MgCdSe2 (P3m1) was studied in PBEsol, where its calculated widest band gap in the vicinity of the Fermi level equals 1.092 eV and its calculated E_gap (HOMO-LUMO) equals 1.092 eV.
Within DD-RSH-CAM, a H dopant on a Si site in 2H-SiC (P63mc) (substituted fraction x = 1/24) (remark: doubtful) is found to have a calculated widest band gap in the vicinity of the Fermi level of 1.811 eV. Experiment gives undoped SiC (2H, P63mc) a band gap of 3.2 eV.
Within HSE06, a Sb dopant on a Fe site in BaLa2FeS5 (I4/mcm) (substituted fraction x = 1/4) (remark: doubtful) is found to have a calculated widest band gap in the vicinity of the Fermi level of 0.862 eV.
Co substituting for As (3-fold site) in As2Se3 (C2/m) (1 in 12) was studied in DD-RSH-CAM, where its calculated widest band gap in the vicinity of the Fermi level equals 1.188 eV and its calculated E_gap (HOMO-LUMO) equals 1.188 eV. Experimentally, undoped As2Se3 (amorphous) has an optical gap of 1.77 eV.
Within DD-r²SCANH, Rb2CdCl2Br2 (I4/mmm) is found to have a calculated widest band gap in the vicinity of the Fermi level of 5.935 eV and a calculated E_gap (HOMO-LUMO) of 5.935 eV.
A neutral Cd-on-Sn antisite (site 3 of 3) in Cd2Sn3ZnO6 (Cm) (24-atom cell) was studied in HSE06+D3(BJ), where its calculated widest band gap in the vicinity of the Fermi level equals 0.866 eV and its calculated E_gap (HOMO-LUMO) equals 0.405 eV.
Within HSE06, NaSnF2Cl (P21/m) is found to have a calculated widest band gap in the vicinity of the Fermi level of 4.702 eV and a calculated E_gap (HOMO-LUMO) of 4.702 eV.
A neutral interstitial O atom in RbLiSiF6 (P312) (27 atoms per supercell) was studied in LDA, where its calculated widest band gap in the vicinity of the Fermi level equals 3.700 eV and its calculated E_gap (HOMO-LUMO) equals 3.700 eV.